Task: estimate the LAK result for HgClI (P-4m2).
Answer: theoretical band gap 1.10 eV

Task: estimate the WC result for Fe3Ni4 (C2/m) (-3% biaxial strain in the (100) plane).
Answer: net magnetic moment 1.49 μB per atom

Q: What does r2SCAN+D4 give for InCu3O2 (Cmme)?
A: The formation energy is -0.48 eV per atom.

Task: estimate the EAM (force field) result for PtCuAl2 (P2/m) (+1.5% biaxial strain in the (001) plane) (remark: doubtful: it relaxed to a cell whose proportions differ from the given one's by over 8%).
Answer: volume 14.6 Å³ per atom

Q: What does GFN1-xTB (tight binding) give for Si5C2Ge3 (I-4m2) (+3% biaxial strain in the (001) plane)?
A: The density of states within about 0.2 eV of the Fermi level is 0.042 states/eV per atom, the energy relative to the unstrained cell is 16.62 meV/atom and the mean in-plane stress, positive in tension is 5.066 GPa.

Q: What does PW91 give for Sc2GaAlN4 (Cm)?
A: The theoretical smallest direct gap is 1.560 eV.

Q: What does PET-OMAD-S (machine-learned potential) give for FeB-type TiB (-1.6% biaxial strain in the (001) plane)?
A: The energy relative to the unstrained cell is 7.792 meV/atom and the mean in-plane stress, positive in tension is -7.663 GPa.

Q: What does DFT-PBEsol give for an ultrathin sheet of TiVO4 (-0.75% uniaxial strain in its plane, at right angles to a shortest lattice vector)?
A: The density of states within about 0.2 eV of the Fermi level is 0.587 states/eV per atom, the spin polarisation near the Fermi level is 99.81 %, the largest spin moment on one atom is 0.925 μB, the energy relative to the unstrained cell is 0.787 meV/atom and the uniaxial stress, positive in tension is -1.091 N/m.